Computed values

[DFT-r2SCAN] Ge2SSe (No. 11): total magnetic moment per atom = 0.00 μ_B/atom
[r2SCAN+rVV10] AgInSiTe4 (No. 82): total magnetic moment per atom = 0.00 μ_B/atom
[DFT-r2SCAN] CuGeAsTe (Pca21): total magnetic moment per atom = 0.00 μ_B/atom
[DFT-r2SCAN] Al8ErV4 (No. 139) (remark: 4f moments left out): total magnetic moment per atom = 0.00 μ_B/atom
[DFT-r2SCAN] Ba2SnS4 (P21/c): total magnetic moment per atom = 0.00 μ_B/atom
[DFT-r2SCAN] Y2NiGaGe5 (Amm2): total magnetic moment per atom = 0.00 μ_B/atom
[DFT-HSE06] AgCuGeSe3 (Cc): total magnetic moment per atom = 0.00 μ_B/atom
[DFT-r2SCAN] Ru3Si (No. 123): total magnetic moment per atom = 0.00 μ_B/atom
[DFT-r2SCAN] BeN4Si2Zn (No. 82): total magnetic moment per atom = 0.00 μ_B/atom
[DFT-r2SCAN] Ca9Fe2N8 (No. 12): total magnetic moment per atom = 0.00 μ_B/atom
[DFT-r2SCAN] OSc3Zr (No. 12): total magnetic moment per atom = 0.00 μ_B/atom
[r2SCAN+rVV10] GeTe5Zr4 (No. 166): total magnetic moment per atom = 0.00 μ_B/atom